Computed values

| Compound | Space group | Case | Functional | Remark | Result |
|---|---|---|---|---|---|
| bare Cu(111) slab | - | reaction WCl5 → WCl4* + Cl*, 0.88 nm² supercell | optB88-vdW//r²SCAN+rVV10 | r2SCAN+rVV10 missed its lab check on barriers | barrier height measured from the adsorbed state 0.24 eV; transition-state energy referenced to the reactants at infinite separation -1.69 eV |
| amorphous InGaZnO4 (cooled at 3 K/ps) | - | O atom (bonded to 2 In, 1 Ga and 1 Zn at 1.88 to 2.26 Å), defect-free, quenched sample 7 | r²SCAN with semicore states | such values missed their lab check; a learned potential made the glass | ¹⁷O quadrupole coupling constant (C_Q) -2.42 MHz |
| LaCu4P3 | P4/nmm | geometry optimized at the r²SCAN level | r²SCAN+SOC | - | v_F (Fermi-surface average) 6.00 ×10⁵ m/s |
| amorphous In-Ga-Zn oxide (In:Ga:Zn = 2:1:1) | - | In atom (bonded to 7 O; 2.93 Å from the defect) at interstitial H (charge +1; as a hydroxyl; nearest metals Zn at 2.3 Å, In at 2.6 Å, In at 2.7 Å, In at 2.9 Å and In at 2.9 Å) | r2SCAN | such values missed their lab check, which had only other elements; a learned potential made the glass; the sign means little, as η is near 1 | quadrupole coupling constant C_Q of ¹¹⁵In 166 MHz; quadrupolar asymmetry parameter η_Q 1 |
| amorphous InGaZnO_x (In/Ga/Zn molar ratio 1/1/2) | - | O atom (bonded to 2 In, 1 Ga and 1 Zn at 2.03 to 2.19 Å), defect-free, melt-quenched sample 3 | r²SCAN with semicore states | such values missed their lab check; a learned potential made the glass | ¹⁷O quadrupole coupling constant (C_Q) 3.26 MHz |
| gaseous Ir(CO)(NH3)⁻ | - | singlet, anion of: ammine(carbonyl)iridium | ωB97X-D3(BJ) | - | Hirshfeld charge of the iridium atom -0.66 e; net Hirshfeld charge on coordinated CO -0.44 e; Hirshfeld charge on the NH3 ligand 0.10 e |
| bare Mo(110) surface relative to amorphous SiO2 with 4.1 OH nm⁻² | - | initial uptake of MoCl5 after the inhibitor benzotriazole (100 Pa; a full layer wherever it stays), under 10 Pa of precursor | transition-state theory on rev-vdW-DF2//r²SCAN+rVV10 (no better than guessing on published processes) | this method missed its lab check on sticking probabilities; first steps on ideal surfaces, not a film's selectivity; one patch of a glass that a learned potential made; the slab has a lower form; this approach missed its lab check on selectivity; uptake on Mo(110) may be too high; uptake on SiO2 may be too low | log10 of the uptake rate ratio of Mo(110) to SiO2 at 250 °C 5.7; log10 of the uptake rate ratio of Mo(110) to SiO2 at 400 °C 5.5 |
| substitutional W at the Co site 3.0 Å below the Co/Si-terminated CoSi(100) surface | - | - | r²SCAN+rVV10 on rescaled rev-vdW-DF2 geometries | the same calculation in rev-vdW-DF2 missed its lab check on pure metals; the slab may have a lower magnetic state | segregation energy relative to the equivalent site 4.3 Å below the surface (negative if this site is favored) -0.27 eV |